Zr3TiN4 (I4/mmm)
functional: DFT (PBEsol)
ΔEf: -1.92 eV/atom

CuAu-ordered GaAs0.5Sb0.5 (P-4m2), (001) biaxial strain, ε = +2.4%
functional: r2SCAN meta-GGA
a-axis lattice constant: 4.275 angstrom
cell length c: 5.780 angstrom
density: 5.283 g/cm^3
⟨dNN⟩: 2.554 angstrom
min. Ga–1NN distance: 2.527 angstrom
distance from gallium to the furthest atom in its first coordination sphere: 2.636 angstrom

ordered ZnS0.2Se0.6Te0.2 (Imm2), (001) biaxial strain, ε = -1.6%
functional: DFT (PBE)
atomic volume: 23.6 Å^3/atom

CuGd2O4 (I4/mmm)
functional: DFT (PBE)
net spin moment: 1.99 μ_B/atom

CuAl (P63/mmc)
functional: DFT (PBE)
remark: doubtful
cell length c: 4.906 angstrom

Co4SO7 (I-4m2)
functional: r2SCAN meta-GGA
net spin moment: 0.00 μ_B/atom

NiPtFe2 (Pmmm)
functional: SCAN
DOS near EF (about ±0.2 eV): 0.589 states/eV per atom
average Fermi velocity: 4.743 10⁵ m/s
spin polarisation near the Fermi level: -49.82 %
largest local magnetic moment (spin contribution): 3.027 Bohr magnetons

Cr2O3 (R-3c)
functional: DFT (PBEsol)
remark: doubtful: the k-points may have missed a band edge, or a crossing of bands
electron effective mass: 1.88 mₑ

As2Se3 (C2/m), (100) biaxial strain, ε = +1.5%
functional: MACE-MPA-0+D3(BJ) (machine-learned potential)
E_strained − E_unstrained: 2.289 meV/atom
avg. in-plane stress (+ = tension): 0.980 GPa

VW3S7Se (P3m1), (0001) biaxial strain, ε = +2.4%
functional: PBE+D3(BJ)
net spin moment: 0.06 μ_B/atom

SnCa3I8 (P3m1)
functional: rev-vdW-DF2
remark: doubtful
mh* (harmonic average over directions): 2.378 mₑ

Ag2H2OSe (Pm), [010]–[100] shear strain: +3%
functional: DFT (PBEsol)
E_strained − E_unstrained: 0.149 meV/atom
shearing stress: 0.119 GPa